DFT results

| Crystal | Symmetry | Method | Result |
|---|---|---|---|
| Gd2CoSn4 intermetallic | Amm2 | r2SCAN meta-GGA | Gd spin moment magnitude (with SOC) 7.14 μ_B; Co spin moment magnitude (with SOC) 0.86 μ_B |
| Hf2CoSi2 (hafnium cobalt silicide) | C2/m | r2SCAN meta-GGA | Co spin moment magnitude (with SOC) 0.81 μ_B |
| MoCr4Ir | F-43m | r2SCAN meta-GGA | Cr spin moment magnitude (with SOC) 0.38 μ_B |
| PuRh3C | Pm-3m | r2SCAN meta-GGA | Pu spin moment magnitude (with SOC) 4.45 μ_B; total spin moment M_spin with spin–orbit coupling (SOC) 4.68 μB per formula unit |
| AgCl6MnSb | P-31c | r²SCAN+U+rVV10 | Mn spin moment magnitude (with SOC) 4.49 μ_B |
| NaCoNp2O8 | Cmmm | r2SCAN meta-GGA | Co spin moment magnitude (with SOC) 2.83 μ_B; Np spin moment magnitude (with SOC) 0.88 μ_B; total spin moment M_spin with spin–orbit coupling (SOC) 5.80 μB per formula unit |
| VPdAu6 | P4/mmm | r2SCAN meta-GGA | V spin moment magnitude (with SOC) 2.53 μ_B |
| RbPuSn2F8 | P2/m | r²SCAN+rVV10 | Pu spin moment magnitude (with SOC) 4.17 μ_B; total spin moment M_spin with spin–orbit coupling (SOC) 4.86 μB per formula unit |
| FePdPtZn | I-4m2 | r2SCAN meta-GGA | Fe spin moment magnitude (with SOC) 3.41 μ_B; Pd spin moment magnitude (with SOC) 0.24 μ_B; Pt spin moment magnitude (with SOC) 0.29 μ_B; total spin moment M_spin with spin–orbit coupling (SOC) 3.84 μB per formula unit |
| Ga2TiI8 | C2/m | r²SCAN+U+rVV10 | Ti spin moment magnitude (with SOC) 1.66 μ_B |
| YbRu3B2 (ytterbium ruthenium boride) | P6/mmm | r2SCAN meta-GGA | Yb spin moment magnitude (with SOC) 0.32 μ_B; total spin moment M_spin with spin–orbit coupling (SOC) 0.58 μB per formula unit |
| Fr2LiGdI6 (francium lithium gadolinium iodide) | Fm-3m | r²SCAN+rVV10 | Gd spin moment magnitude (with SOC) 6.97 μ_B; total spin moment M_spin with spin–orbit coupling (SOC) 6.97 μB per formula unit |
| Cs2NpSe3 (cesium neptunium selenide) | C2/m | r²SCAN+rVV10 | Np spin moment magnitude (with SOC) 2.92 μ_B |
| Na2PaNpO6 (sodium protactinium neptunium oxide) | P2_1/c | r2SCAN meta-GGA | Np spin moment magnitude (with SOC) 1.66 μ_B; total spin moment M_spin with spin–orbit coupling (SOC) 1.87 μB per formula unit |
| Ba3NpZr2O9 (barium neptunium zirconium oxide) | P-3m1 | r2SCAN meta-GGA | Np spin moment magnitude (with SOC) 2.42 μ_B |
| NiRhPt2 intermetallic | P4/mmm | r2SCAN meta-GGA | Ni spin moment magnitude (with SOC) 0.98 μ_B; Rh spin moment magnitude (with SOC) 0.48 μ_B; Pt spin moment magnitude (with SOC) 0.22 μ_B; total spin moment M_spin with spin–orbit coupling (SOC) 1.80 μB per formula unit |
| KCu2OsBr8 (potassium copper osmium bromide) | P-1 | r²SCAN+U+rVV10 | Cu spin moment magnitude (with SOC) 0.19 μ_B; Os spin moment magnitude (with SOC) 1.20 μ_B |
| Eu3Pd2Sn2 intermetallic | Pbcm | r2SCAN meta-GGA | Eu spin moment magnitude (with SOC) 6.78 μ_B |
| CoPt4Cu intermetallic | P4/mmm | r2SCAN meta-GGA | Co spin moment magnitude (with SOC) 2.22 μ_B |
| ScCo6Sn6 intermetallic | P6/mmm | r2SCAN meta-GGA | Sc spin moment magnitude (with SOC) 0.23 μ_B; Co spin moment magnitude (with SOC) 1.38 μ_B |
| CoIrPd | Pmmn | r2SCAN meta-GGA | Co spin moment magnitude (with SOC) 2.05 μ_B; Pd spin moment magnitude (with SOC) 0.23 μ_B; total spin moment M_spin with spin–orbit coupling (SOC) 2.13 μB per formula unit |
| TiCuBi intermetallic | Pmma | r²SCAN+rVV10 | Ti spin moment magnitude (with SOC) 0.53 μ_B; total spin moment M_spin with spin–orbit coupling (SOC) 0.74 μB per formula unit |
| PbNiCr2O8 (lead nickel chromium oxide) | P-3m1 | r²SCAN+U | Ni spin moment magnitude (with SOC) 1.69 μ_B; total spin moment M_spin with spin–orbit coupling (SOC) 2.00 μB per formula unit |
| Fr2CuCrSe4 (francium copper chromium selenide) | Fddd | r²SCAN+rVV10 | Cr spin moment magnitude (with SOC) 1.62 μ_B; total spin moment M_spin with spin–orbit coupling (SOC) 1.02 μB per formula unit |